GGA-PBE gives ordered Ga0.6Al0.4As in I-4m2 a calculated smallest direct gap of 0.725 eV. As measured, Ga0.6Al0.4As (alloy, F-43m) has a band gap of 1.92 eV (film, 296 K, band-edge photoluminescence peak energy, composition by AES).

HSE06@PBE predicts that ordered Ge0.5Si0.5O2 in C2 (uniaxial strain ε = -3% along [001]) has a calculated smallest direct gap of 6.226 eV.

HSE06@PBE gives Zr2N2S in P-3m1 (+2.4% biaxial strain in (11-20), no Poisson relaxation) a calculated smallest direct gap of 2.778 eV.

GGA-PBEsol gives ordered Si2.5Ge0.5N4 in Pm a calculated smallest direct gap of 4.148 eV.

PBE0@PBE predicts that AlB3N4 in C2/m (+0.5% biaxial strain parallel to (001)) has a calculated smallest direct gap of 4.835 eV.

PBE+D3(BJ) predicts that ordered W0.75Mo0.25Se2 in P-6m2 has a calculated smallest direct gap of 1.285 eV.

SCAN predicts that baddeleyite-type titania in P21/c has a calculated smallest direct gap of 2.709 eV. In experiments on TiO2 (anatase, I41/amd), the smallest direct gap is 3.5 eV.

HSE06@PBE gives ordered Ge0.75Si0.25 in P-4m2 (uniaxial strain ε = -1% along [001]) a calculated smallest direct gap of 1.067 eV.